Calculated properties

adsorption structure of AlCl₃ on bare, non-hydroxylated β-Si₃N₄(0001), coverage 0.67 per nm², intact; ωB97M-V//r2SCAN+rVV10 (remark: not checked against measurements; the surface is metastable, as it has a lower form; at best metastable, as a reacted form is lower in r2SCAN+rVV10); adsorption energy (against half a free Al2Cl6 molecule) -3.59 eV
clean amorphous Al₂O₃ with adsorbed AlCl₃, coverage 0.90 per nm², intact; r2SCAN+rVV10 (remark: not checked against measurements; partly dissociated, with a bond stretched by over 18%; one small patch, and a learned potential made the glass; a bond of the surface opens); adsorption energy (against half a free Al2Cl6 molecule) -2.82 eV
AlMe3 adsorbed on amorphous Ta2O5 with 4.7 OH per nm², coverage 0.79 per nm², intact; rev-vdW-DF2//r2SCAN+rVV10 (remark: not checked against measurements; one small patch, and a learned potential made the glass; the surface is metastable, as it has a lower form); adsorption energy (against half a free Al2Me6 molecule) -1.12 eV
AlMe2Cl adsorbed on bare amorphous InGaZnO4, coverage 0.86 per nm², intact; rev-vdW-DF2//r2SCAN+rVV10 (remark: not checked against measurements; one small patch, and a learned potential made the glass; at best metastable, as a reacted form is lower in r2SCAN+rVV10); adsorption energy (against half a free [AlMe2Cl]2 molecule) -2.02 eV